Within HSE06+D3(BJ), a sheet of Ag2BrCl3 (space group Pm) (1 monolayer) (remark: doubtful) is found to have a vacuum work function of 7.30 eV.
The (11-20) surface of Sc2TeSe (space group P63/mmc) (7.8 Å film) was studied in HSE06 hybrid DFT, where its vacuum work function equals 3.34 eV.
the MgY3Pd2CuAl2 (110) surface (space group Amm2) (film thickness 3.8 Å) was studied in DFT (PBEsol), where its vacuum work function equals 2.92 eV.
Within HSE06 hybrid DFT, a (111) film of Cu3Sn (about 9 Å thick) (remark: doubtful: this k-mesh is coarse for a metal) is found to have a vacuum work function of 4.71 eV.